DFT results

At the r²SCAN level, a Zn atom (bonded to 4 O; 3.18 Å from the defect) at an O vacancy (charge 0; the missing O was bonded to 1 In, 1 Ga and 2 Zn; nearest metals Ga at 1.8 Å, In at 2.3 Å, Zn at 2.5 Å, Zn at 2.5 Å and Zn at 3.2 Å) in amorphous InGaZnO4 (remark: not checked against measurements; a learned potential made the glass; with the core hole its sign may differ) shows an initial-state Zn 1s core-level binding energy shift relative to the Zn average in the defect-free film of -0.57 eV and an initial-state Zn 1s core-level binding energy shift relative to the same atom in the defect-free structure of -0.25 eV.